[transition-state theory on RPBE//r2SCAN+rVV10] α-cristobalite SiO₂(101) with a single-silanol surface concentration of 4.9 × 10¹⁴ cm⁻², reaction O-BF2* + H2O → O-BF(OH)* + HF (co-reactant's ligand exchange; following O-H* + BF3 → O-BF2* + HF; the grafted B is bonded to one O of the surface), 1.63 nm² cell (remark: r2SCAN+rVV10 missed its lab check on barriers): log10 of the pseudo-first-order rate constant (s⁻¹) for reaction of a free site with the gas at 1 Torr and 100 °C = -4.0, log10 of the pseudo-first-order rate constant (s⁻¹) for reaction of a free site with the gas at 1 Torr and 200 °C = -3.1, log10 of the pseudo-first-order rate constant (s⁻¹) for reaction of a free site with the gas at 1 Torr and 300 °C = -2.5, log10 of the pseudo-first-order rate constant (s⁻¹) for reaction of a free site with the gas at 1 Torr and 400 °C = -2.1, log10 of the rate constant (s⁻¹) for reaction from the adsorbed state at 100 °C = 3.7, log10 of the rate constant (s⁻¹) for reaction from the adsorbed state at 200 °C = 5.6